DFT results

Formula & Space group & System & Functional & Result \\
\hline
Ta$_2$IrGe$_2$ & #127 & - & MACE-MPA-0 (machine-learned potential) & bulk modulus 188 GPa \\
BaBi$_2$ZrO$_6$ & #146 & - & r2SCAN meta-GGA & mean electron effective mass 0.89 electron masses \\
Ir$_2$Ga$_5$ & #15 & -3% uniaxial strain along [010], other dimensions held & DFT (PBEsol) & density of states within about 0.4 eV of the Fermi level 0.191 states/eV per atom; energy relative to the unstrained cell 10.48 meV/atom; uniaxial stress, positive in tension -7.221 GPa \\
PdNi$_4$Cu$_4$In$_3$ & #156 & at 6 GPa & r2SCAN meta-GGA & volume 13.1 Å³ per atom \\